Simulation summary

* bare (111)-oriented copper surface, surface Cu atom (bonded to 9 Cu, and to N of the adsorbate; 0.3 Å above the adsorbate-free surface's top heavy atom; one of 3 alike) beside intact adsorbed HfCp(NMe2)3, adsorbate coverage of 0.67 per nm²: r2SCAN on r2SCAN+rVV10 geometries ground-state Bader charge of Cu 0.07 e, final-state Bader charge of Cu, including the core-hole charge 0.57 e